First-principles data

Nb₂FeS₆, two-dimensional structure by r²SCAN => electronic DOS in a window of about ±0.4 eV centered on the Fermi energy 0.200 states/eV per atom, near-E_F spin polarization -19.20 %, maximum site-projected spin moment 2.529 μB
ZnMo₃ (Pm-3n), Al(Zn) defect, on 1 of 8 sublattice sites by r²SCAN => electronic DOS in a window of about ±0.4 eV centered on the Fermi energy 0.626 states/eV per atom
HfMoGe (P31m) by GGA-PBEsol => electronic DOS in a window of about ±0.4 eV centered on the Fermi energy 0.872 states/eV per atom
Cu2Al (I41/amd) by r²SCAN => electronic DOS in a window of about ±0.4 eV centered on the Fermi energy 0.233 states/eV per atom
BiZrSc (I4/mmm), Biᵢ⁰ defect, supercell size: 30 atoms by LDA => electronic DOS in a window of about ±0.4 eV centered on the Fermi energy 0.820 states/eV per atom
TiNb14Al (P4/mmm), neutral Nb vacancy (site 3 of 5), 32-atom cell by GGA-PBEsol => electronic DOS in a window of about ±0.4 eV centered on the Fermi energy 1.221 states/eV per atom
Zr₂Hf₃C₃N₂ (P1), Hf(Zr)⁰ defect (site 1 of 2), supercell size: 30 atoms by GGA-PBEsol => electronic DOS in a window of about ±0.4 eV centered on the Fermi energy 0.221 states/eV per atom
Ni₃Ta (P6₃/mmc) by LDA => electronic DOS in a window of about ±0.4 eV centered on the Fermi energy 0.521 states/eV per atom
HgAg₂GeS₂Te₂ (Fmm2) by r2SCAN+SOC => electronic DOS in a window of about ±0.4 eV centered on the Fermi energy 0.091 states/eV per atom
Mn₃Zr₂Ge₄ (Fmmm) by GGA-PBEsol => electronic DOS in a window of about ±0.4 eV centered on the Fermi energy 0.522 states/eV per atom, near-E_F spin polarization 12.10 %, maximum site-projected spin moment 2.080 μB
SnGe₃ (Cm) by optB88-vdW => electronic DOS in a window of about ±0.4 eV centered on the Fermi energy 0.078 states/eV per atom
BiNiTe (Pmn2₁), Co(Ni) defect, on 1 of 8 sublattice sites by r²SCAN => electronic DOS in a window of about ±0.4 eV centered on the Fermi energy 0.522 states/eV per atom
Au2Cu2Sn (P4/mbm), Al substituting for Sn, 1 in 6 by HSE => electronic DOS in a window of about ±0.4 eV centered on the Fermi energy 0.218 states/eV per atom
WNbS₃Te (Pmm2) by revTPSS => electronic DOS in a window of about ±0.4 eV centered on the Fermi energy 0.483 states/eV per atom
D019 Mn3Ga (P63/mmc), V substituting for Ga, 1 in 6 by r2SCAN+rVV10 (remark: not the ground state; doubtful) => electronic DOS in a window of about ±0.4 eV centered on the Fermi energy 0.692 states/eV per atom, near-E_F spin polarization -45.92 %, cell spin magnetic moment 61.88 μB, maximum site-projected spin moment 3.727 μB
Pd₂ZrSr (P4/mmm) by r²SCAN => electronic DOS in a window of about ±0.4 eV centered on the Fermi energy 0.573 states/eV per atom
SnHfS₃Te (Cm), Sn(S)⁰ defect (site 2 of 6), supercell size: 24 atoms by r2SCAN+D3(BJ) (remark: doubtful: the average over energy may be far from the value at the Fermi level itself, and can even change the other way) => electronic DOS in a window of about ±0.4 eV centered on the Fermi energy 0.142 states/eV per atom
VWNb₃C₅ (R3m), Nb(V)⁰ defect, supercell size: 40 atoms by HSE => electronic DOS in a window of about ±0.4 eV centered on the Fermi energy 0.331 states/eV per atom
InIr₄Ca₂Ge₃ (P-4m2) by AM05+SOC => electronic DOS in a window of about ±0.4 eV centered on the Fermi energy 0.439 states/eV per atom
Mg2PdNi (P4/mmm), Co substituting for Ni, 12.5% Co by GGA-PBEsol => electronic DOS in a window of about ±0.4 eV centered on the Fermi energy 0.414 states/eV per atom
BiZr₂As (P6₃/mmc) by rev-vdW-DF2 => electronic DOS in a window of about ±0.4 eV centered on the Fermi energy 0.357 states/eV per atom
Y₆C₂PS₃ (C2/m), N(C) defect, on 1 of 6 sublattice sites by GGA-PBEsol => electronic DOS in a window of about ±0.4 eV centered on the Fermi energy 0.200 states/eV per atom
Pd₄La₂GeAs₃ (P-4m2) by r2SCAN+SOC => electronic DOS in a window of about ±0.4 eV centered on the Fermi energy 0.410 states/eV per atom
In₄AuNi (P4/mmm), Va(Au)⁰ defect, supercell size: 24 atoms by r2SCAN+SOC => electronic DOS in a window of about ±0.4 eV centered on the Fermi energy 0.418 states/eV per atom
Mo₅Ta₃ (P4/mmm), vanadium-for-Mo substitution (next to 2 Mo and 6 Ta), on 1 of 20 sublattice sites by HSE12 => electronic DOS in a window of about ±0.4 eV centered on the Fermi energy 0.480 states/eV per atom
AlB2-type TiB₂ (P6/mmm), P(B) defect, on 1 of 16 sublattice sites by SCAN => electronic DOS in a window of about ±0.4 eV centered on the Fermi energy 0.227 states/eV per atom
WC-type WN by HSE => electronic DOS in a window of about ±0.4 eV centered on the Fermi energy 0.427 states/eV per atom
BiPtLa (P6₃mc) by r2SCAN+SOC => electronic DOS in a window of about ±0.4 eV centered on the Fermi energy 0.291 states/eV per atom
AuSrBa₂ (P4/mmm), Ca(Ba) defect, on 1 of 16 sublattice sites by r2SCAN+D4 => electronic DOS in a window of about ±0.4 eV centered on the Fermi energy 0.977 states/eV per atom
La₃Se₂S (P-3m1), Seᵢ⁰ defect, supercell size: 24 atoms by r²SCAN => electronic DOS in a window of about ±0.4 eV centered on the Fermi energy 0.489 states/eV per atom
Pt₄Rh (I4/m) by LDA => electronic DOS in a window of about ±0.4 eV centered on the Fermi energy 1.607 states/eV per atom
Sr2Rh4NiSb3 (C222) by GGA-PBEsol => electronic DOS in a window of about ±0.4 eV centered on the Fermi energy 0.782 states/eV per atom, near-E_F spin polarization -7.59 %, maximum site-projected spin moment 0.418 μB